r2SCAN gives the (10-11) hcp Au surface (P63/mmc) (terminated by Au over Au) a mean in-plane tensile surface stress of 2.1 N/m. r2SCAN gives the (101) L10 VRh surface (terminated by VRh over VRh) a mean in-plane tensile surface stress of 1.8 N/m.